First-principles data

With r2SCAN+rVV10, we obtain for polar orthorhombic (Pca21) Hf0.5Zr0.5O2 with Gd on 6.25% of the cation sites and compensating vacancies on 1.56% of the O sites ((111) film at -3% biaxial strain, one quasi-random Hf15Zr15Gd2O63 cell, uniform polarization reversal with the polar and spacer layers swapping roles) (remark: this method missed its lab check; real films switch at far lower fields) an intrinsic coercive field from the maximum slope of the switching path, forward of 8.6 MV/cm and an intrinsic coercive field from the maximum slope of the switching path, backward of 5.5 MV/cm. With r2SCAN+rVV10, we obtain for H2O on unpassivated GaSb(110) (coverage 0.63 per nm², intact) an adsorbate net charge from Bader analysis of -0.01 e and an adsorption-induced vacuum level shift of -0.09 eV. Calculations on gaseous TaCl2⁻ (anion of: tantalum dichloride) with ωB97M-V//ωB97X-D3(BJ) (remark: a ground state's spin is unsure) yield a spin multiplicity of the ground state of 3. With HISS, we obtain for an N vacancy near the interface of Si3N4 on the polar faces of GaN (1.2 Å into the amorphous Si3N4 from interface 1, the Ga face, (0001), of GaN against Si3N4, at a site bonded to 1 Ga + 2 Si, Fermi level at the VBM of GaN, against N2 molecules) (remark: one site in one model; not checked against measurements) a ΔE_f, charge state +3 of -1.08 eV, a ΔE_f, charge state +2 of 0.52 eV, a ΔE_f, charge state +1 of 1.44 eV, a ΔE_f, charge state 0 of 4.59 eV and a ΔE_f, charge state -1 of 7.94 eV. Calculations on a vacancy on the W sublattice (V_W) in pentatungsten trisilicide (W5Si3) [I4/mcm] (the 4b W site) with RPBE + defect scattering theory (remark: not checked against measurements; spin-orbit coupling would change it) yield an orientationally averaged specific residual resistivity (dilute limit) of 46.8 μΩ cm per at.%. With r2SCAN+rVV10, we obtain for polar orthorhombic (Pca21) HfO2 with Al on 6.25% of the cation sites and compensating vacancies on 1.56% of the O sites (stress-free, one quasi-random Hf30Al2O63 cell, uniform polarization reversal with the polar and spacer layers swapping roles) (remark: not checked against measurements; another path to the same state is lower) a ΔE_sw (switching barrier) of 75.3 meV per formula unit. Calculations on single Ir atom on freestanding pristine monolayer NbS2 in the 1H phase with rev-vdW-DF2 (remark: not checked against measurements) yield a barrier to cross the sheet from its most stable binding site of 2.92 eV. Calculations on the fourth transition state in the aqueous cleavage of the Si-N bond of Si(CH3)(NH2)2-NHSiH3 (a cluster model of SiCN) by water (helped by H3PO4) (3 further explicit waters, etchant at 1 mol/L, associative path; at this point: Si-N breaks) with B3LYP-D4/C-PCM yield an internuclear distance of the scissile Si–N bond to the leaving group of 2.835 Å and a magnitude of the unstable-mode frequency of 52 cm⁻¹. Calculations on the band of the Mo-C stretch of C bonded to Mo and O (mixed with the skeletal bend at C bonded to Mo and O; the higher in wavenumber of 2 such; one mode per cell) at the reacting site after the step Mo(CO)6 → Mo(CO)5* + CO on alpha-cristobalite SiO2 (101) surface carrying 4.9 × 10¹⁴ single silanols/cm² (1.6 nm² cell) with r2SCAN+rVV10 (remark: such values missed their lab check in r2SCAN+rVV10; the product may have lower forms) yield an ω_harm of 485 cm⁻¹ and a harmonic freq. (deuterated, H → D) of 485 cm⁻¹. Calculations on MoO2Cl2 adsorbed on a full inhibitor layer of acetylacetone (enol) (bound by Hacac + OH* → C5H7O2* + H2O; 3.3 per nm²), less one molecule per cell, on a-HfO2 with an OH site density of 6.7 sites/nm² (1.19 nm² cell, gas at 10 Pa) with transition-state theory on rev-vdW-DF2//r2SCAN+rVV10 (remark: not checked against measurements; one patch of a glass that a learned potential made; with estimated vibrations) yield a lg θ_eq for molecular adsorption at 400 °C, with no reactions considered of -7.2. With r2SCAN+rVV10, we obtain for a surface F atom (bonded to Al, and to Hf of the adsorbate; level with the adsorbate-free surface's top heavy atom; one of 2 alike) beside intact adsorbed HfCl4 on AlN(10-10), with one F on each top Al and one H on each top N (coverage 1.08 per nm²) a bonded F–Al distance of 1.71 Å and a length of the F-Hf bond to the adsorbed species of 2.31 Å. With PBE0-D3(BJ), we obtain for the gas-phase reaction In(NEtMe) → In(NHMe) + C2H4 (remark: not checked against measurements) a reaction enthalpy ΔH_r at T = 298 K of 98.6 kJ mol⁻¹ and a reaction entropy ΔS_r (298 K, 1 bar) of 165 J/(mol K). Calculations on the reaction CH2C(O)CHC(CH2)O* → CH2C(O)CHC(CH)O* + H* on Ru(0001) with harmonic transition-state theory on rev-vdW-DF2 (remark: this method missed its lab check on barriers) yield a log10 k_f(200 °C) in s⁻¹ of 4.6, a log10 k_f(300 °C) in s⁻¹ of 6.2, a log10 k_f(400 °C) in s⁻¹ of 7.2 and a log10 of the reverse rate constant in s⁻¹ at 300 °C, per site at unit coverages of 8.4. With r²SCAN, we obtain for interstitial O2 in amorphous Ga-Zn-O (Ga:Zn = 1:5) (charge 0, as a triplet O2 molecule, with O bonded to no metal, and O bonded to Zn at 2.47 Å) (remark: a learned potential made the glass) an interatomic distance in the O–O bond of 1.228 Å, a largest harmonic vibrational wavenumber with only the defect atoms free to move of 1402 cm⁻¹ and an avg. Bader charge per atom of that O of -0.13 e. Calculations on the gas-phase dissociative ionization e⁻ + Ti(MeCp)Br3 → Ti(MeCp)Br2⁺ + Br + 2 e⁻ with ωB97M-V//ωB97X-D3(BJ) (remark: not checked against measurements) yield a thermodynamic threshold energy at 0 K of 10.39 eV. With PBEsol ΔSCF on HSE06 geometries, we obtain for a Si atom (bonded to 2 Si at 2.36 Å and 2 Ge at 2.39 Å; 8.9 Å into the Si0.5Ge0.5 from the interface) in a stack of SiO2/relaxed Si0.5Ge0.5(001) (remark: atoms' shifts narrowly missed their lab check; one small model of the interface; the alloy is an ordered stand-in; the frozen core made Si's shifts 12% too large in test molecules) a Si 2p core-electron binding energy shift (ΔCEBE), with the Si0.5Ge0.5 interior average set to zero of -0.02 eV, an initial-state contribution to the Si 2p core-level shift relative to the mean line inside the Si0.5Ge0.5 of -0.02 eV and a total minus initial-state Si 2p core-level shift (both relative to the mean line inside the Si0.5Ge0.5) of 0.00 eV.